{"compound": "Zr2Ga intermetallic", "space_group": "I4/mcm", "system": "(101) slab", "method": "r2SCAN", "work function [eV]": 3.6}
{"compound": "Zn2SiTe4", "space_group": "Pnma", "system": "temperature: 300, grain: 20", "method": "r2SCAN", "lattice thermal conductivity along c at 300 K by the Boltzmann equation in r2SCAN [W/(m K)]": 1.90}
{"compound": "scheelite-type BaWO4", "method": "B3LYP", "formation energy [eV/atom]": -2.9, "experiment": "formation enthalpy -1703 kJ/mol (298 K)"}
{"compound": "gadolinium yttrium oxide Gd3Y5O12", "space_group": "P1", "method": "r2SCAN, with HSE06's ε∞", "largest coupling of a longitudinal thickness vibration [%]": 0.0, "largest longitudinal piezoelectric voltage coefficient [mV m/N]": 1.2, "largest harvesting figure e31,f²/ε [GPa]": 0.0, "largest coupling of a shear thickness vibration [%]": 0.0}